DFT results

slab model of the orthorhombic Pca21 ZrO2 (110) surface (free-standing, 8 cation layers), polar c axis, coverage of 2 H2O per 37 Å² on each face
functional: LDA on r2SCAN+rVV10 geometries
remark: the same calculation in r2SCAN+rVV10 missed its lab check
surface energy (mean of both faces, relative to the crystal and free H2O at 0 K): -0.02 J/m²
ΔE_ads per H2O vs. the bare slab (exothermic if negative): -2.017 eV

a free-standing (001) film of 6 cation layers cut from tetragonal (P42/nmc) HfO2, indexed on a 3.6 × 3.6 × 5.2 Å cell, 2×1 cell, bare
functional: HSE06 on r2SCAN+rVV10 geometries
remark: not checked against measurements; it may have no barrier to the lower form; only metastable
surface energy (mean of both faces): 1.32 J/m²
relative energy ΔE referenced to monoclinic P21/c bulk: 502.7 meV per cation
absolute value of the vacuum-level discontinuity across the film: 0.00 eV